First-principles data

Formula, Symmetry, Case, Theory, Remark, Result
interstitial N2 in an amorphous In–Ga–Zn oxide with atomic ratio In:Ga:Zn = 3:1:1, -, "at the edge of a void, where it stays intact as N2 at net charge 0, neither N attached to a metal, electron chemical potential at the CBM, N2 gas reservoir", HISS, a learned potential made the glass; not checked against measurements; without dispersion; one site in one model, charged-state formation energy (q = 0) 1.50 eV
SiF(CH3)2 adsorbed on Ru(0001), -, -, r²SCAN+rVV10//rev-vdW-DF2, the same calculation in rev-vdW-DF2 missed its lab check, "formation energy referenced to gas-phase CH4, SiH4, HF and H2 -2.32 eV"
MoO2(CH3C(O)CHC(CH2)O)(acac) adsorbed on Mo(321), -, acac: acetylacetonate, RPBE//rev-vdW-DF2, the same calculation in rev-vdW-DF2 missed its lab check, "formation energy relative to Mo(s), CH4(g), H2O(g) and H2(g) 8.71 eV"
O vacancy near the interface in HfO2/SiO2/Si(110), -, "2.9 Å into the amorphous HfO2 from interface 2, the first interface of SiO2 with HfO2, at a site bonded to 4 Hf, Fermi level at the VBM of Si, against O2 molecules", HISS, one site in one model; a nearby site is lower; a lower state of another sort isn't counted; not checked against measurements, ΔHf (q = +1) 5.31 eV; ΔHf (q = 0) 6.75 eV
amorphous indium gallium zinc oxide (In:Ga:Zn = 2:3:1 in atomic ratio) with interstitial oxygen, -, "Fermi level at the CBM, chemical potential set by ½O2, site forming a peroxide-type O–O dimer in the 0 charge state, with In neighbors at 2.11 and 2.17 Å from one atom and 2.12 and 2.12 Å from the other", HISS, "a learned potential made the glass; not checked against measurements, and a related check on crystals missed; a single hole may be bound too weakly; one site in one model; a lower form of another sort isn't counted", charged-state formation energy (q = -1) -0.09 eV
atomic O adsorbate/tetragonal MoSi2(112) (Si-terminated), -, -, RPBE//rev-vdW-DF2, the same calculation in rev-vdW-DF2 missed its lab check, formation energy with H2O(g) and H2(g) as reference states -0.46 eV
surface-bound SiCl2F on silicon-terminated Mo5Si3(110), -, -, optB88-vdW//rev-vdW-DF2, the same calculation in rev-vdW-DF2 missed its lab check, "formation energy referenced to gas-phase HF, SiH4, HCl and H2 -4.04 eV"
CH3C(CH)CH3 adsorbed on Ir(111), -, -, r²SCAN+rVV10//rev-vdW-DF2, "the same calculation in rev-vdW-DF2 missed its lab check; some starts fell apart, so it may be short-lived", formation energy with CH4(g) and H2(g) as reference states 2.46 eV
single Cl-for-O substitution in an amorphous oxide with cation composition In:Ga:Zn = 2:1:2, -, "fourfold O site in the pristine host with Zn at 2.01 Å and In at 2.08, 2.19 and 2.24 Å, EF = EC, ½Cl2 and ½O2 as references", HSE06 (relaxed in HSE06), "a learned potential made the glass; not checked against measurements; one site in one model; the ion has left its site, so it's more like an interstitial near a neutral vacancy", charged-state formation energy (q = -1) 3.08 eV
Ta(HN(CH3)2)(NH2) adsorbed on N-terminated ε-TaN(10-11), -, -, optB88-vdW//rev-vdW-DF2, the same calculation in rev-vdW-DF2 missed its lab check, "formation energy relative to Ta(s), CH4(g), NH3(g) and H2(g) -0.51 eV"
the Rh adatom on fcc Rh(100), -, "in a larger cell of 175 sites, ideal cut", DFT (PBEsol), not checked against measurements, formation energy relative to the bulk 0.95 eV
an O vacancy near the interface of amorphous Al2O3 on amorphous SiO2, -, "5.9 Å into the amorphous SiO2 from interface 2, at a site bonded to 2 Si, Fermi level at the VBM of amorphous Al2O3, against O2 molecules", HISS, one site in one model; not converged with the cell's size; not checked against measurements, ΔHf (q = +2) 0.66 eV; ΔHf (q = +1) 4.27 eV
chlorine substituting for oxygen in amorphous Ga2O3, -, "at an O site with original Ga–O bond lengths of 1.81, 1.89 and 1.90 Å, EF at the CBM, referenced to ½Cl2 and ½O2", HISS, a learned potential made the glass; not checked against measurements; one site in one model, charged-state formation energy (q = +1) 3.94 eV
interstitial H atom in the vicinity of the a-SiO2/a-InGaZnO4 interface, -, "depth 0.3 Å in a-SiO2 from interface 2, 1 O bonds at charge +1, 1 In + 1 Zn bonds at charge -1, Fermi level at the a-InGaZnO4 valence-band maximum, referenced to H2 molecules", hybrid DFT (HSE06), one site in one model; not checked against measurements, ΔHf (q = -1) 3.76 eV
C interstitial near SiO2 on polar-face 4H-SiC, -, "0.9 Å into the amorphous SiO2 from interface 2, the C face, (000-1), of 4H-SiC against SiO2, bonded to 2 O + 1 Si at charge +1, bonded to 2 O + 2 Si at charge -2, Fermi level at the VBM of 4H-SiC, against graphite", hybrid DFT (HSE06), one site in one model; includes a wider rearrangement of the stack; the defect moves or rebonds away from this site; not converged with the cell's size; not checked against measurements, ΔHf (q = -2) 9.54 eV
surface-bound Al(CH3)F on aluminum-terminated Al3Ta(110), -, -, RPBE//rev-vdW-DF2, the same calculation in rev-vdW-DF2 missed its lab check, "formation energy relative to Al(s), CH4(g), HF(g) and H2(g) -1.18 eV"
"CNH2 on CsCl-structured RuSi(110), mixed Ru/Si termination", -, -, r²SCAN+rVV10//rev-vdW-DF2, the same calculation in rev-vdW-DF2 missed its lab check, "formation energy referenced to gas-phase CH4, NH3 and H2 1.63 eV"
cyclo-CH2CH2CH2CHCHCH adsorbed on W(110), -, -, r²SCAN+rVV10//rev-vdW-DF2, the same calculation in rev-vdW-DF2 missed its lab check, formation energy with CH4(g) and H2(g) as reference states 3.95 eV
SiFCH3 on the Si-terminated (021) facet of TiSi2 in the C49 structure (axis convention a < c < b), -, -, RPBE//rev-vdW-DF2, the same calculation in rev-vdW-DF2 missed its lab check, "formation energy referenced to gas-phase CH4, SiH4, HF and H2 -0.94 eV"
Cl interstitial in amorphous Ga-Zn-O (Ga:Zn = 1:1), -, "site optimized at q = -1 to chloride, Cl bound to Zn neighbors at 2.39 Å, 2.46 Å and 2.75 Å, εF at the CBM, Cl chemical potential from ½Cl2", DFT (r2SCAN), a learned potential made the glass; not checked against measurements; one site in one model, charged-state formation energy (q = -1) -0.87 eV
F interstitial in amorphous In-Zn-O (In:Zn = 1:5), -, "fluoride site at q = -1, F–Zn bond lengths 2.06, 2.07 and 2.08 Å, EF at the CBM, referenced to ½F2", DFT (r2SCAN), a learned potential made the glass; not checked against measurements; one site in one model, charged-state formation energy (q = -1) -3.29 eV
AlH(N(CH3)2) adsorbed on Al/Co-terminated CoAl(110), -, -, rev-vdW-DF2, this method missed its lab check, "formation energy relative to Al(s), CH4(g), NH3(g) and H2(g) -0.61 eV"
CHCHCHC on Si-terminated TiSi(210) (b < c < a setting), -, -, r²SCAN+rVV10//rev-vdW-DF2, the same calculation in rev-vdW-DF2 missed its lab check, formation energy with CH4(g) and H2(g) as reference states 4.56 eV
single N-for-O substitution in an amorphous oxide with cation composition In:Ga:Zn = 3:1:2, -, "O position with first-shell Zn at 1.93, 1.94 Å and In at 2.05 Å in the undefected host, EF at the CB minimum, (1/2)N2 and (1/2)O2 as energy references", DD-PBE0, "a learned potential made the glass; not checked against measurements, and a related check on crystals missed; one site in one model", charged-state formation energy (q = +1) 5.82 eV; charged-state formation energy (q = -1) 4.00 eV
interstitial H2O (molecular or as 2 OH) in low-density amorphous InGaZnO4 (ρ = 4.75 g/cm³), -, "at a site beside a void where it rests at charge 0 as two hydroxyls, with O bonded to Zn at 2.01 Å, In at 2.29 Å, In at 2.30 Å, and O bonded to Ga at 1.91 Å, In at 2.35 Å, Fermi level at the conduction band minimum, against water vapour", DFT (r2SCAN), "a learned potential made the glass; not checked against measurements, and a related check on crystals missed; without dispersion; one site in one model", charged-state formation energy (q = 0) -1.48 eV
single F-for-O substitution in an amorphous oxide with cation composition In:Ga:Zn = 1:1:2, -, "O position with first-shell Zn at 1.88, 1.88 Å and In at 2.08 Å in the undefected host, EF at the CB minimum, (1/2)F2 and (1/2)O2 as energy references", DD-PBE0, a learned potential made the glass; not checked against measurements; one site in one model; may include the glass's own relaxation; includes a lasting rearrangement of the glass, charged-state formation energy (q = -1) 0.01 eV
interstitial H near the interface of SiO2 on the polar faces of GaN, -, "2.2 Å into the GaN from interface 2, the N face, (000-1), of GaN against SiO2, bonded to 1 N at charge +1, bonded to 3 Ga at charge -1, Fermi level at the VBM of GaN, against H2 molecules", hybrid DFT (HSE06), one site in one model; not checked against measurements, ΔHf (q = +1) -1.53 eV; ΔHf (q = 0) 2.90 eV; ΔHf (q = -1) 4.58 eV
single O2 molecule in an interstitial position in amorphous In2O3, -, "averaged over sites adjacent to voids, EF at the CBM, relative to O2 gas", DD-PBE0, "a learned potential made the glass; not checked against measurements, and a related check on crystals missed; without dispersion", charged-state formation energy (q = 0) 1.21 eV; charged-state formation energy (q = -1) 0.57 eV; charged-state formation energy (q = -2) 0.20 eV
Cl on O's site in amorphous In-Ga-Zn oxide (In:Ga:Zn = 1:3:2), -, "at an O site originally bonded to Ga at 1.89 Å, Zn at 1.99 Å, Zn at 1.99 Å, Zn at 2.00 Å, Fermi level at the conduction band minimum, against ½Cl2 and ½O2", HISS, a learned potential made the glass; not checked against measurements; one site in one model; includes a lasting rearrangement of the glass, charged-state formation energy (q = +1) 2.57 eV
cyclo[CH(Si)CHCHCHCH] adsorbed on Si-terminated TaSi2(10-12), -, -, RPBE//rev-vdW-DF2, the same calculation in rev-vdW-DF2 missed its lab check, "formation energy referenced to gas-phase SiH4, CH4 and H2 6.27 eV"
surface-bound CH2CH on silicon-terminated NbSi2(10-12), -, -, rev-vdW-DF2, this method missed its lab check, formation energy with CH4(g) and H2(g) as reference states 1.48 eV
cubic copper (Cu), Fm-3m, neutral single vacancy, DFT (r2SCAN), not checked against measurements, formation energy E_f 1.16 eV